Computed values

Formula & Symmetry & Case & Theory & Remark & Result \\
\hline
the Si vacancy on Si-terminated CrB-type ZrSi(010) & - & ideal cut, lowest-energy termination & DFT (r2SCAN) & not checked against measurements & Vineyard attempt frequency (along [001]) 3.5 THz; magnitude of the saddle's imaginary frequency (along [001]) 3.7 THz \\
the Al adatom on Al/Li-terminated L12 Al3Li(111) & - & top atoms shifted to the lowest form found in the cut's own cell & DFT (r2SCAN) & not checked against measurements; its lowest form is Al on Li's site plus Li adatom; this form of the face wouldn't be stable in equilibrium & Vineyard attempt frequency (along [10-1]) 14 THz; magnitude of the saddle's imaginary frequency (along [10-1]) 2.6 THz \\
IrSi & Pnma & Ir vacancy defect (Vac_{Ir}) & DFT (r2SCAN) & not checked against measurements; the perfect crystal would probably distort at 0 K; a lower path may exist; the crystal distorts easily, so it may depend on the cell; an unusually small prefactor, for which the harmonic approximation is untested & Vineyard attempt frequency (along b) 0.0057 THz \\
the Al adatom on Al/Ni-terminated D513 Ni2Al3(01-11) & - & ideal cut, lowest-energy termination & DFT (r2SCAN) & not checked against measurements; this ideal face wouldn't be stable in equilibrium & Vineyard attempt frequency (along [100]) 4.3 THz; magnitude of the saddle's imaginary frequency (along [100]) 3.4 THz \\
Mo vacancy on Mo/Si-terminated A15 Mo3Si(211) & - & ideal cut, lowest-energy termination & DFT (r2SCAN) & not checked against measurements; this ideal face wouldn't be stable in equilibrium & Vineyard attempt frequency (across [01-1]) 53 THz; magnitude of the saddle's imaginary frequency (across [01-1]) 1.7 THz \\
Y adatom on Al/Y-terminated D019 Al3Y(0001) & - & ideal cut & DFT (r2SCAN) & not checked against measurements; may include the magnetism of the slab's underside; uses lower magnetic states in which it wasn't relaxed; this ideal face wouldn't be stable in equilibrium & Vineyard attempt frequency 400 THz; magnitude of the saddle's imaginary frequency 1.8 THz \\
Al vacancy on Al-terminated D023 Al3Zr(001) & - & ideal cut, lowest-energy termination & DFT (r2SCAN) & not checked against measurements; this ideal face wouldn't be stable in equilibrium & Vineyard attempt frequency 4.3 THz; magnitude of the saddle's imaginary frequency 0.2 THz \\
the Si adatom on Si/Zr-terminated C49 ZrSi2(001) & - & ideal cut & DFT (r2SCAN) & not checked against measurements; uses lower magnetic states in which it wasn't relaxed; this ideal face wouldn't be stable in equilibrium & Vineyard attempt frequency (along [100]) 11 THz; magnitude of the saddle's imaginary frequency (along [100]) 2.4 THz \\